DFT results

- Mg3Hf2TiIr3Ga3 in Imm2, +2.4% biaxial strain in the (001) plane: PET-OMAD-S (machine-learned potential) volume 16 Å³/atom